Compound  System  Functional  Remark  Result
P6_3mc GaN with a substitutional Zn_Ga concentration of 6.1×10²⁰ cm⁻³ (1.39% of Ga sites)  periodic array of neutral dopants, at the undoped r2SCAN lattice, no spin-orbit coupling  TASK on r2SCAN geometries  not checked against measurements  EV − EF (undoped host with the same number of holes in jellium) 0.105 eV
c-Si (Fd-3m) at a substitutional In doping level of 9.2×10²⁰ cm⁻³ (atomic fraction 1.85%)  periodic array of neutral dopants, at the undoped r2SCAN lattice, no spin-orbit coupling  r2SCAN meta-GGA  not checked against measurements; the Fermi level is uncertain  εv − εF 0.294 eV; E_CBM − EF 0.829 eV